β-BaV2P4O14
functional: r2SCAN+U
vib. free energy (50 K): 93 meV atom⁻¹
vib. free energy (100 K): 92 meV atom⁻¹
vib. free energy (200 K): 85 meV atom⁻¹
vib. free energy (298 K): 71 meV atom⁻¹
vib. free energy (600 K): -1 meV atom⁻¹
vib. free energy (1000 K): -148 meV atom⁻¹

MnZn2Se3 in Cc, No. 9
functional: r2SCAN
vib. free energy (50 K): 27 meV atom⁻¹
vib. free energy (100 K): 23 meV atom⁻¹
vib. free energy (200 K): 1 meV atom⁻¹
vib. free energy (298 K): -32 meV atom⁻¹
vib. free energy (600 K): -176 meV atom⁻¹
vib. free energy (1000 K): -426 meV atom⁻¹